Calculated properties

Within r2SCAN-D4/SMD//B3LYP-D4, the Si-H cleavage step SiF3-H + HF + H3O⁺ in water (extra explicit H2O: 3, etchant: 1 mol/L, preassociated, mechanism: associative) (remark: this method missed its lab check) is found to have a free energy of the pre-reaction complex with respect to the isolated reactants at 25 °C of 26.7 kJ mol⁻¹, a Gibbs energy of the first transition state relative to the separated reactants (Si-F forms, Si-O forms and H transfer, 25 °C) of 63.3 kJ/mol, a free energy of the adduct intermediate relative to the isolated reactants at 25 °C of 51.8 kJ mol⁻¹, a G_rel of the second TS (Si–H bond rupture with H transfer, 25 °C, zero at the isolated reactants) of 60.8 kJ mol⁻¹ and a relative free energy of the product complex (PC) at 25 °C, with the sum of the isolated reactants set to zero of -56.0 kJ mol⁻¹.
Within PBE0-D3(BJ)/SMD//B3LYP-D4, Ge-H bond cleavage in Ge(GeH3)(SiH3)2-H (SiGe cluster model) by aqueous HF (3 additional explicit water molecules, 1 M etchant, direct pathway without adduct formation) (remark: this method missed its lab check) is found to have a free energy of the pre-reaction complex with respect to the isolated reactants at 25 °C of 29.3 kJ mol⁻¹, a relative Gibbs free energy of the TS for Ge–F formation, Ge–H cleavage and H transfer at 25 °C (separated reactants = 0) of 146.2 kJ mol⁻¹ and a relative free energy of the product complex (PC) at 25 °C, with the sum of the isolated reactants set to zero of 39.0 kJ mol⁻¹.
OH⁻-induced rupture of the Ge–Ge bond in the model germanium cluster Ge(GeH3)2(OH)-GeH3 in water with N(CH3)4⁺ present (direct mechanism with no adduct intermediate, 3 additional explicit waters, preformed etchant complex at 1 mol/L) was studied in PBE0-D3(BJ)/SMD//B3LYP-D4 (remark: this method missed its lab check), where its free energy of the pre-reaction complex with respect to the isolated reactants at 25 °C equals -2.1 kJ mol⁻¹, its Gibbs free energy of the intermediate (bond cleaved, new group on the central atom) relative to the separated reactants at 25 °C equals 50.5 kJ mol⁻¹, its ΔG‡(TS2, H transfer) measured from the separated reactants at 25 °C equals 74.2 kJ mol⁻¹ and its relative free energy of the product complex (PC) at 25 °C, with the sum of the isolated reactants set to zero equals 20.6 kJ mol⁻¹.
Within r2SCAN-D4/SMD//B3LYP-D4, the aqueous cleavage of the Al-O bond of Al(OH)2(H2O)-OAl(OH)2(H2O) (a cluster model of Al2O3) by H3PO4 (3 further explicit waters, etchant at 1 mol/L, a path on which the metal first binds the new group) (remark: this method missed its lab check; includes the metal's uptake of water; the metal may hold too few waters; forms with a further bridge, which can be much lower, were left out) is found to have a free energy of the pre-reaction complex with respect to the isolated reactants at 25 °C of -57.2 kJ mol⁻¹, a free energy of the Al–O bond-forming transition state TS1 relative to the isolated reactants at 25 °C of -33.8 kJ mol⁻¹, a Gibbs free energy of TS2 (Al–O bond cleavage) relative to the separated reactants at 25 °C of -27.9 kJ mol⁻¹ and a relative free energy of the product complex (PC) at 25 °C, with the sum of the isolated reactants set to zero of -67.8 kJ mol⁻¹.
Within r2SCAN-D4/SMD//B3LYP-D4, aqueous Ga-N scission with HF2⁻ as the etching species (Ga(OH)F(H2O)-NHGa(OH)2(H2O) cluster for GaN) (3 extra explicit H2O, [etchant] = 1 M, incoming ligand coordinates to the metal first) (remark: this method missed its lab check; includes the metal's uptake of water; the metal may hold too few waters; forms with a further bridge, which can be much lower, were left out) is found to have a free energy of the pre-reaction complex with respect to the isolated reactants at 25 °C of -7.9 kJ mol⁻¹, a free energy of the Ga–F bond-forming transition state TS1 relative to the isolated reactants at 25 °C of -0.4 kJ mol⁻¹, a ΔG of the first intermediate (bond unbroken, new non-aqua ligand on the metal) vs. separated reactants at 25 °C of -40.4 kJ mol⁻¹, a ΔG of TS2 vs. separated reactants (Ga–F formation, 25 °C) of -15.5 kJ mol⁻¹, a Gibbs free energy of the second intermediate (bond intact, new non-water ligand on the metal) relative to the separated reactants at 25 °C of -46.5 kJ mol⁻¹ and a free energy of the third transition state (Ga-N bond breaking with hydrogen transfer) with respect to the isolated reactants at 25 °C of 19.1 kJ mol⁻¹.
Within ωB97M-V/SMD//B3LYP-D4, the aqueous reaction of water with the WO3 model cluster WO2(OH)-OWO2OH that breaks the W–O bond (hydrolysis pathway, in pure water, 4 extra water molecules treated explicitly) (remark: this method missed its lab check; includes the metal's uptake of water; the metal may hold too few waters; forms with a further bridge, which can be much lower, were left out) is found to have a free energy of the pre-reaction complex with respect to the isolated reactants at 25 °C of -54.2 kJ mol⁻¹, a ΔGTS relative to the free reactants for W–O bond scission at 25 °C of -11.2 kJ mol⁻¹ and a relative free energy of the product complex (PC) at 25 °C, with the sum of the isolated reactants set to zero of -29.2 kJ mol⁻¹.
Within ωB97M-V/SMD//B3LYP-D4, the aqueous reaction of water with the InAs model cluster In(OH)2(H2O)-AsH2 that breaks the In–As bond (no further explicit waters, etchant at 1 mol/L, hydrolysis) (remark: this method missed its lab check; includes the metal's uptake of water; the metal may hold too few waters) is found to have a free energy of the pre-reaction complex with respect to the isolated reactants at 25 °C of 4.9 kJ mol⁻¹, a first-TS Gibbs energy measured from the separated reactants, 2 H transfers, 25 °C of 116.8 kJ mol⁻¹, a Gibbs free energy of the intermediate (bond intact, no new ligand other than water on the metal) relative to the separated reactants at 25 °C of 52.1 kJ mol⁻¹ and a relative free energy of the product complex (PC) at 25 °C, with the sum of the isolated reactants set to zero of 65.1 kJ mol⁻¹.
Within PBE0-D3(BJ)/SMD//B3LYP-D4, the reaction SiF3-OHf(OH)3 + HF2⁻ (aqueous Si–O cleavage, Hf silicate cluster model) (3 extra explicit H2O, [etchant] = 1 M, associative pathway) (remark: this method missed its lab check; includes the metal's uptake of water; the metal may hold too few waters; forms with a further bridge, which can be much lower, were left out) is found to have a free energy of the pre-reaction complex with respect to the isolated reactants at 25 °C of -35.2 kJ mol⁻¹, a free energy of the Si–F bond-forming transition state TS1 relative to the isolated reactants at 25 °C of -24.2 kJ mol⁻¹, a G(first intermediate, adduct) − G(separated reactants) at 25 °C of -56.3 kJ mol⁻¹, a Gibbs free energy ΔG at 25 °C of the second transition state, in which the Si–F bond forms and hydrogen is transferred, referenced to infinitely separated reactants of -8.9 kJ mol⁻¹, a free energy of intermediate 2 (an adduct) with respect to the isolated reactants at 25 °C of -42.9 kJ mol⁻¹ and a Gibbs free energy change at 25 °C from the separated reactants to the third transition state (2 H transfers) of -21.5 kJ mol⁻¹.
scission of the silicon–oxygen bond of Si(OH)3-OB(OH)2, a cluster model of borosilicate glass, by HF plus HCl in water (extra explicit H2O: 3, etchant: 1 mol/L, preassociated, mechanism: associative) was studied in ωB97M-V/SMD//B3LYP-D4 (remark: this method missed its lab check), where its free energy of the pre-reaction complex with respect to the isolated reactants at 25 °C equals 18.1 kJ mol⁻¹, its Gibbs free energy of the first transition state (Si-F bond formation and H transfer) relative to the separated reactants at 25 °C equals 51.4 kJ mol⁻¹, its G(first intermediate, adduct) − G(separated reactants) at 25 °C equals 24.4 kJ mol⁻¹, its ΔG‡(TS2, H transfer) measured from the separated reactants at 25 °C equals 32.4 kJ mol⁻¹, its free energy of intermediate 2 (an adduct) with respect to the isolated reactants at 25 °C equals 21.7 kJ mol⁻¹ and its TS3 free energy vs. free reactants (Si-O bond rupture, 25 °C) equals 22.4 kJ mol⁻¹.
Within LC-ωPBE-D3(BJ)/SMD//B3LYP-D4, the aqueous cleavage of the Sc-N bond of ScCl2(H2O)-NHSc(OH)2(H2O) (a cluster model of ScN) by water (3 further explicit waters, in pure water, hydrolysis) (remark: this method missed its lab check; includes the metal's uptake of water; the metal may hold too few waters; forms with a further bridge, which can be much lower, were left out) is found to have a free energy of the pre-reaction complex with respect to the isolated reactants at 25 °C of -98.5 kJ mol⁻¹, a G_rel(TS) referenced to separated reactants, Sc-N bond cleavage plus H transfer, 25 °C of -34.5 kJ mol⁻¹ and a relative free energy of the product complex (PC) at 25 °C, with the sum of the isolated reactants set to zero of -151.2 kJ mol⁻¹.
the aqueous cleavage of the Si-O bond of Si(OSi(OH)3)F2-OSi(OH)3 (a cluster model of SiO2) by HF2⁻ (3 extra explicit H2O, [etchant] = 1 M, associative pathway) was studied in LC-ωPBE-D3(BJ)/SMD//B3LYP-D4 (remark: this method missed its lab check), where its free energy of the pre-reaction complex with respect to the isolated reactants at 25 °C equals -4.5 kJ mol⁻¹, its free energy of the Si–F bond-forming transition state TS1 relative to the isolated reactants at 25 °C equals 22.6 kJ mol⁻¹, its G(first intermediate, adduct) − G(separated reactants) at 25 °C equals -6.2 kJ mol⁻¹, its Gibbs free energy ΔG at 25 °C of the second transition state, in which the Si–F bond forms and hydrogen is transferred, referenced to infinitely separated reactants equals 20.0 kJ mol⁻¹, its free energy of intermediate 2 (an adduct) with respect to the isolated reactants at 25 °C equals -2.5 kJ mol⁻¹ and its Int3 adduct free energy vs. free reactants (25 °C) equals -10.1 kJ mol⁻¹.
Within r2SCAN-D4/SMD//B3LYP-D4, the aqueous cleavage of the Si-Sb bond of SiH2(OH)-SbH2 (a cluster model of antimony-doped silicon) by HF2⁻ with NH4⁺ (extra explicit H2O: 3, etchant: 1 mol/L, preassociated, mechanism: associative) (remark: this method missed its lab check) is found to have a free energy of the pre-reaction complex with respect to the isolated reactants at 25 °C of 21.9 kJ mol⁻¹, a free energy of the Si–F bond-forming transition state TS1 relative to the isolated reactants at 25 °C of 45.3 kJ mol⁻¹, a G(first intermediate, adduct) − G(separated reactants) at 25 °C of 32.9 kJ mol⁻¹, a Gibbs free energy of TS2 (Si–Sb bond cleavage) relative to the separated reactants at 25 °C of 39.0 kJ mol⁻¹, a second-intermediate free energy referenced to the free reactants (bond broken, entering group bonded to the centre, 25 °C) of 29.3 kJ mol⁻¹ and a relative free energy of the product complex (PC) at 25 °C, with the sum of the isolated reactants set to zero of -70.8 kJ mol⁻¹.